First-principles data

Crystal	Space group	Method	Remark	Highest-frequency Γ mode without LO–TO splitting [cm⁻¹]
monoclinic WMo5	C2/m	GGA-PBEsol	without LO-TO splitting	269